Relaxed structures from a DFT study of Ir on Zn's site in ZnO (P63mc)

They can include metastable forms and reference structures, such as a clean host or a free molecule. Learned potentials proposed many of the starting structures, and made any amorphous part.

A periodic cell (IrO70Zn69, net moment 3 μB), relaxed in HSE06:
140
Lattice="0 11.2078 -5.2115 8.0885 -8.4059 -5.2115 -8.0885 -8.4059 -5.2115" pbc="T T T"
O 0.001 -9.369 -13.624
O -0.012 -3.719 -13.635
Zn 0.002 -7.475 -13.089
Zn 1.617 -4.672 -13.088
Zn -1.623 -4.667 -13.021
Zn -3.235 -1.872 -13.032
Zn -0.001 -1.852 -13.002
Zn 3.232 -1.85 -12.995
O -3.233 -7.48 -11.052
O 0.01 -7.473 -11.106
O 3.21 -7.467 -11.127
O 1.615 -4.688 -11.105
O -3.226 -1.887 -11.058
O -1.599 0.936 -11.058
O 4.836 0.927 -11.058
O -0.003 -13.056 -11.045
O -1.624 -10.272 -11.036
O 1.614 -10.279 -11.036
O -1.614 -4.68 -11.049
O 0.006 -1.866 -11.022
O 3.223 -1.867 -11.017
O -4.747 0.866 -10.994
O 1.618 0.926 -11.043
Ir -6.584 1.932 -10.743
Zn -0.033 -14.897 -10.383
Zn -1.623 -12.136 -10.413
Zn 1.622 -12.141 -10.405
Zn 0.001 -9.33 -10.437
Zn -1.601 -6.55 -10.444
Zn 1.613 -6.542 -10.444
Zn 0.011 -3.751 -10.448
Zn 3.221 -3.754 -10.448
Zn -3.223 -3.747 -10.423
Zn -4.845 -0.997 -10.395
Zn -1.625 -0.93 -10.433
Zn 1.614 -0.93 -10.387
Zn 4.857 -0.939 -10.428
Zn -3.184 1.888 -10.399
Zn 0.007 1.874 -10.431
Zn 3.229 1.87 -10.43
Zn 6.417 1.873 -10.395
O -6.515 1.893 -8.656
O -0.003 -9.337 -8.456
O 3.222 -9.336 -8.463
O 4.852 -6.555 -8.463
O -4.83 -6.523 -8.454
O -1.611 -6.547 -8.463
O 1.62 -6.544 -8.47
O 0.004 -3.752 -8.462
O 3.235 -3.755 -8.461
O -1.63 -0.928 -8.45
O -1.614 4.661 -8.455
O 1.623 4.665 -8.453
O 4.856 4.673 -8.457
O -1.621 -12.138 -8.435
O 1.617 -12.143 -8.429
O -3.252 -9.338 -8.441
O -6.467 -3.75 -8.443
O -3.226 -3.728 -8.447
O 6.464 -3.74 -8.439
O -4.868 -0.944 -8.43
O 1.615 -0.934 -8.373
O 4.862 -0.935 -8.446
O -3.24 1.875 -8.433
O -0.01 1.873 -8.448
O 3.24 1.872 -8.448
O 6.458 1.872 -8.434
O -4.832 4.685 -8.406
Zn -0.042 -1.897 -7.862
Zn 3.27 -1.9 -7.861
Zn -4.895 0.952 -7.909
Zn -4.803 -10.31 -7.777
Zn -1.614 -10.267 -7.824
Zn 1.611 -10.27 -7.818
Zn 4.824 -10.271 -7.825
Zn -3.222 -7.469 -7.816
Zn 0.007 -7.473 -7.829
Zn 3.232 -7.475 -7.826
Zn -4.836 -4.651 -7.81
Zn -1.618 -4.682 -7.834
Zn 1.619 -4.684 -7.831
Zn 4.852 -4.692 -7.829
Zn -6.468 -1.89 -7.792
Zn -3.242 -1.863 -7.813
Zn 6.463 -1.88 -7.796
Zn -1.625 0.935 -7.818
Zn 4.849 0.928 -7.814
Zn 1.614 0.977 -7.847
Zn -3.221 3.733 -7.799
Zn 0.003 3.742 -7.82
Zn 3.244 3.743 -7.825
Zn -1.63 6.517 -7.818
Zn 1.62 6.525 -7.815
O 0.016 -7.471 -5.852
O -1.62 -4.669 -5.852
O 1.624 -4.675 -5.853
O -3.211 -7.467 -5.84
O 3.246 -7.474 -5.849
O 6.493 -7.482 -5.839
O -6.397 -7.281 -5.781
O 4.859 -4.676 -5.847
O -4.832 -4.629 -5.836
O -3.238 -1.851 -5.839
O -0.017 -1.881 -5.834
O 3.245 -1.881 -5.836
O -1.62 0.934 -5.842
O 1.618 0.949 -5.822
O -3.244 3.717 -5.83
O 0 3.733 -5.842
O 3.246 3.732 -5.848
O -1.642 6.494 -5.844
O 1.626 6.508 -5.84
O -0.128 9.176 -5.786
Zn 1.614 -0.938 -5.599
Zn -1.588 -6.533 -5.219
Zn 1.631 -6.544 -5.218
Zn 4.86 -6.543 -5.221
Zn 0.004 -3.768 -5.227
Zn 3.241 -3.762 -5.215
Zn -3.215 -3.709 -5.204
Zn -4.865 -0.915 -5.235
Zn -1.635 -0.922 -5.213
Zn 4.862 -0.928 -5.203
Zn -3.265 1.845 -5.235
Zn -0.024 1.879 -5.211
Zn 3.262 1.879 -5.217
Zn -1.633 4.636 -5.202
Zn 1.627 4.639 -5.208
Zn -0.013 7.324 -5.155
Zn -4.735 -6.454 -5.149
O -0.001 -3.766 -3.251
O -3.234 -3.735 -3.225
O 3.226 -3.732 -3.239
O -1.632 -0.936 -3.237
O -0.009 1.879 -3.234
Zn -0.106 -1.946 -2.605
Zn -1.621 0.932 -2.607
Zn 1.629 1.062 -2.602
Zn -0.007 3.753 -2.596
O 1.562 -0.903 -2.417

A periodic cell (IrO70Zn69, charge +1, net moment 2 μB), relaxed in HSE06:
140
Lattice="0 11.2078 -5.2115 8.0885 -8.4059 -5.2115 -8.0885 -8.4059 -5.2115" pbc="T T T"
O 0.001 -9.369 -13.622
O -0.012 -3.717 -13.633
Zn 0 -7.475 -13.087
Zn 1.617 -4.668 -13.086
Zn -1.623 -4.665 -13.021
Zn -3.237 -1.869 -13.032
Zn -0.002 -1.85 -13
Zn 3.233 -1.848 -12.992
O -3.233 -7.482 -11.052
O 0.009 -7.474 -11.104
O 3.211 -7.467 -11.127
O 1.616 -4.687 -11.102
O -3.227 -1.886 -11.058
O -1.6 0.937 -11.057
O 4.841 0.928 -11.059
O 0 -13.058 -11.045
O -1.624 -10.274 -11.035
O 1.614 -10.281 -11.034
O -1.614 -4.681 -11.049
O 0.006 -1.865 -11.019
O 3.225 -1.866 -11.013
O -4.754 0.87 -10.991
O 1.62 0.926 -11.04
Ir -6.6 1.942 -10.742
Zn -0.028 -14.899 -10.382
Zn -1.62 -12.138 -10.412
Zn 1.624 -12.142 -10.403
Zn 0.002 -9.332 -10.436
Zn -1.601 -6.551 -10.444
Zn 1.614 -6.543 -10.445
Zn 0.01 -3.751 -10.449
Zn 3.224 -3.755 -10.449
Zn -3.223 -3.745 -10.423
Zn -4.846 -0.993 -10.395
Zn -1.627 -0.929 -10.434
Zn 1.615 -0.929 -10.386
Zn 4.861 -0.938 -10.429
Zn -3.188 1.887 -10.399
Zn 0.007 1.875 -10.433
Zn 3.232 1.87 -10.432
Zn 6.423 1.872 -10.394
O -6.521 1.897 -8.653
O -0.004 -9.336 -8.454
O 3.222 -9.335 -8.462
O 4.855 -6.556 -8.463
O -4.83 -6.521 -8.456
O -1.612 -6.547 -8.462
O 1.621 -6.543 -8.47
O 0.004 -3.753 -8.461
O 3.237 -3.757 -8.462
O -1.632 -0.927 -8.45
O -1.613 4.662 -8.455
O 1.624 4.666 -8.453
O 4.857 4.675 -8.458
O -1.622 -12.137 -8.435
O 1.617 -12.142 -8.426
O -3.256 -9.337 -8.441
O -6.466 -3.75 -8.443
O -3.226 -3.726 -8.447
O 6.465 -3.74 -8.439
O -4.87 -0.943 -8.43
O 1.616 -0.933 -8.367
O 4.865 -0.934 -8.447
O -3.241 1.876 -8.433
O -0.011 1.875 -8.449
O 3.242 1.873 -8.449
O 6.457 1.874 -8.435
O -4.83 4.688 -8.402
Zn -0.046 -1.898 -7.868
Zn 3.275 -1.902 -7.868
Zn -4.898 0.954 -7.911
Zn 1.615 0.983 -7.853
Zn -4.808 -10.306 -7.771
Zn -1.617 -10.266 -7.823
Zn 1.61 -10.269 -7.817
Zn 4.824 -10.27 -7.826
Zn -3.223 -7.468 -7.815
Zn 0.007 -7.472 -7.829
Zn 3.233 -7.474 -7.827
Zn -1.619 -4.682 -7.834
Zn 1.62 -4.684 -7.832
Zn 4.853 -4.693 -7.83
Zn -4.835 -4.649 -7.808
Zn -6.467 -1.89 -7.79
Zn -3.245 -1.861 -7.813
Zn 6.464 -1.88 -7.795
Zn -1.627 0.937 -7.819
Zn 4.85 0.929 -7.815
Zn -3.22 3.734 -7.798
Zn 0.004 3.744 -7.821
Zn 3.246 3.745 -7.826
Zn -1.629 6.517 -7.819
Zn 1.621 6.526 -7.816
O 0.02 -7.47 -5.851
O -1.618 -4.668 -5.852
O 1.627 -4.674 -5.854
O -3.207 -7.467 -5.84
O 3.249 -7.474 -5.85
O 6.497 -7.483 -5.839
O -6.387 -7.281 -5.778
O 4.861 -4.676 -5.848
O -4.83 -4.628 -5.835
O -3.237 -1.851 -5.838
O -0.016 -1.881 -5.837
O 3.247 -1.882 -5.841
O -1.617 0.933 -5.841
O 1.619 0.949 -5.826
O -3.241 3.716 -5.829
O 0.002 3.732 -5.842
O 3.248 3.73 -5.849
O -1.64 6.492 -5.844
O 1.628 6.506 -5.841
O -0.122 9.168 -5.785
Zn 1.616 -0.938 -5.634
Zn -1.585 -6.533 -5.219
Zn 1.634 -6.543 -5.219
Zn 4.864 -6.543 -5.222
Zn 0.006 -3.768 -5.229
Zn 3.244 -3.762 -5.215
Zn -3.214 -3.708 -5.203
Zn -4.865 -0.915 -5.235
Zn -1.634 -0.922 -5.214
Zn 4.863 -0.93 -5.202
Zn -3.264 1.843 -5.237
Zn -0.022 1.879 -5.212
Zn 3.264 1.879 -5.218
Zn -1.63 4.635 -5.202
Zn 1.63 4.638 -5.208
Zn -0.009 7.318 -5.152
Zn -4.727 -6.452 -5.145
O -0.001 -3.765 -3.253
O -3.233 -3.734 -3.224
O 3.225 -3.727 -3.24
O -1.63 -0.936 -3.238
O -0.007 1.88 -3.235
Zn -0.106 -1.947 -2.605
Zn -1.618 0.932 -2.608
Zn 1.631 1.065 -2.601
Zn -0.006 3.754 -2.596
O 1.556 -0.898 -2.415
